According to r2SCAN+rVV10 on rev-vdW-DF2 geometries, an ordered monolayer of the alcohol C8H18O (R-OH → RO* + ½ H2, R = octyl) on pristine Ir(111) (3.93 molecules/nm², 1 per cell) (remark: this kind of calculation missed its lab check; such changes were mostly too negative) has a WF shift vs. uncoated substrate of -1.18 eV.
At the DD-r2SCAN level, a defect pair of a silicon vacancy and tellurium on a lattice site in diamond cubic Si (most stable geometry for each charge state) shows a relaxation volume in charge state +1 with the Fermi level at the valence band maximum of -3.4 Å^3, a relaxation volume of the defect with charge +1, electron chemical potential at the CBM of -6.2 Å^3, a biaxial strain coefficient of the defect formation energy ((001) plane, tensile positive), lowest value over all orientations, charge state +1, Fermi energy at the valence-band edge of -28 meV/%, a biaxial strain coefficient of the defect formation energy ((001) plane, tensile positive), highest value over all orientations, charge state +1, Fermi energy at the valence-band edge of 137 meV/%, a strain derivative of the defect formation energy for uniaxial stress along [110] (tensile strain positive), charge state +1, EF at the VBM, minimum over defect orientations of -28 meV/% and a maximum strain derivative of the defect formation energy over orientations, uniaxial tension along [110], charge state +1, Fermi level at the VBM of 157 meV/%.
According to rev-vdW-DF2, the reaction Si3H8* → SiH3SiH2* + SiH3* on Si-terminated CoSi2(111) precovered with 0.7 iPr-dad per nm² (1.49 nm² cell, iPr-dad: 1,4-diisopropyl-1,4-diazabutadiene) (remark: this method missed its lab check on clean surfaces' barriers; the clean surface's cell may differ in width) has a transition-state energy relative to that on the clean surface, both referenced to the gas phase of -0.10 eV.
At the harmonic transition-state theory on rev-vdW-DF2 level, (CH3)2NNH2* → CH3N(CH2)NH2* + H* on Ru(0001) at a MeCp precoverage of 1.9 nm⁻² (A = 1.59 nm²) (remark: this method missed its lab check on clean surfaces' barriers; may be too fast, as any rise to the separated fragments isn't counted) shows a log10(k1/s⁻¹), forward step, T = 200 °C of 7.9, a log10(k1/s⁻¹), forward step, T = 300 °C of 8.7 and a log10(k1/s⁻¹), forward step, T = 400 °C of 9.3.
According to PBEsol, Ho-doped polar orthorhombic Hf0.5Zr0.5O2 (Pca2₁) with Ho on 12.5% of cation sites and charge-compensating vacancies on 3.12% of O sites (fully relaxed, single Hf14Zr14Ho4O62 SQS) (remark: not checked against measurements; 4f levels left out) has a computed energy band gap (counting any defect levels) of 3.74 eV.
At the r2SCAN ΔSCF on r2SCAN+rVV10 geometries level, a Cl atom (bonded to W, and to Ti of the surface; Cl-W 2.56 Å, Cl-surface Ti 2.45 Å) of intact adsorbed WOCl4 on pristine TiN(100) (adsorbed at an areal density of 0.86/nm²) (remark: its lab check passed, but had no case like this) shows a Cl 2p3/2 binding energy (referenced to the Fermi level, calibrated to one measured line) of 198.81 eV.
At the r2SCAN level, an O atom (bonded to 4 In; 3.52 Å from the defect) at interstitial H (charge -1; as a hydroxyl; nearest metals Zn at 2.4 Å, In at 2.6 Å, In at 2.6 Å, In at 2.7 Å and In at 2.9 Å) in amorphous In-Zn oxide (In:Zn = 5:1) (remark: such values missed their lab check; a learned potential made the glass; metals trap two of the electrons, and in HSE06 such forms are almost never as stable as charge +1; includes a lasting rearrangement of the glass) shows a nuclear quadrupole coupling constant C_Q of ¹⁷O of 3.17 MHz and a quadrupole asymmetry parameter η of 0.87.
At the ωB97M-V/SMD//B3LYP-D4 level, the silicon nitride wet-etch step in which H2O cleaves the Si-N bond of the model cluster Si(NH2)2(OH)-NHSiH3 in aqueous solution (neat H₂O, associative path, 4 added explicit H₂O) (remark: this method missed its lab check) shows a relative Gibbs energy of intermediate 3 (adduct, 25 °C, separated reactants = 0) of 30.4 kJ mol⁻¹, a Gibbs free energy of the fourth intermediate (adduct) relative to the separated reactants at 25 °C of 18.5 kJ mol⁻¹, a relative free energy ΔG of the Si–N bond-breaking transition state TS5 at 25 °C (separated reactants taken as zero) of 24.6 kJ mol⁻¹ and a free energy of the product complex with respect to the isolated reactants at 25 °C of -41.0 kJ mol⁻¹.
At the r2SCAN level, the Mn–Mn solute pair (both atoms on Rh lattice sites) in Rh (Fm-3m) (spin-up/spin-down pair at r = 4.65 Å, sites 4.66 Å apart in the undistorted lattice, 2 matrix atoms neighbouring both, periodic cell of 108 sites) shows a V_rel(pair) − ΣV_rel(isolated defects) of 0.0 Å^3, a max. displacement of a matrix atom of 0.01 Å, a Mn Bader charge of 0.89 e, a shortest Mn-Rh interatomic distance of 2.68 Å and an off-center displacement of Mn of 0.00 Å.
At the rev-vdW-DF2 level, H2O adsorbed on Si-terminated IrSi(011) (axes b < a < c) precovered with 15.3 Si per nm² (1.57 nm² cell) (remark: the surface itself rearranges; the layer is metastable) shows a q_ads (Bader) of -0.07 e, a work function change upon adsorption, ΔΦ of -0.17 eV and a highest harmonic vibrational frequency of the adsorbate of 3456 cm^-1.
According to DD-r2SCAN, a carbon-on-lanthanum substitution in hexagonal La2O3 (total magnetic moment 1 μB for q = -2 and 2 μB for q = -3, metastable configuration at q = -3) (remark: it has rearranged away from the named sites; one charge is never the lowest (negative U); the same atoms are lower as another defect; one vibration describes it poorly; from an extrapolated curve; such values missed their lab check) has a SHR in charge state -3, from the geometry of charge state -2 of 42.
According to r2SCAN ΔSCF on r2SCAN+rVV10 geometries, an N atom (in C2H6N; bonded to 2 C, and to 2 Ga of the surface) of reacted SiMe2(NMe2)2 (split into C4H12NSi (on Ga and O) and C2H6N (on Ga)) on pristine β-Ga2O3(010) (adsorbed at an areal density of 0.73/nm²) (remark: not checked against measurements; the surface is metastable, as it has a lower form; other products may be lower) has a N 1s core-level shift with respect to N bound to 2 C and Si in gaseous bis(dimethylamino)dimethylsilane of 1.33 eV, an initial-state N 1s CLS (ref.: N bonded to 2 C and Si in gas-phase BDMADMS) of 3.07 eV and a final-state contribution to the N 1s binding-energy shift relative to N bonded to 2 C and Si in gas-phase SiMe2(NMe2)2 of -1.74 eV.